r2SCAN meta-GGA predicts that Ga on In's site next to Mo on In's site in bixbyite In2O3 (space group Ia-3) (charge +3, on the In site with 6 O at 2.13 to 2.23 Å) has a Bader charge of In (one atom 4.6 Å from the defect's centre) of 1.95 e and a Bader charge of In (one atom 4.8 Å from the defect's centre) of 1.94 e.

r2SCAN meta-GGA gives N on P's site next to a vacancy of P in zinc-blende InP (space group F-43m) (charge +1) a Bader charge of In (one atom 1.6 Å from the defect's centre) of 0.92 e, a Bader charge of In (one atom 3.0 Å from the defect's centre) of 0.95 e, a Bader charge of In (one atom 3.1 Å from the defect's centre, the lower in value of 2 sorts there) of 0.54 e, a Bader charge of In (one atom 3.1 Å from the defect's centre, the higher in value of 2 sorts there) of 0.97 e, a Bader charge of P (one atom 3.3 Å from the defect's centre) of -0.81 e and a Bader charge of In (one atom 3.5 Å from the defect's centre) of 0.72 e.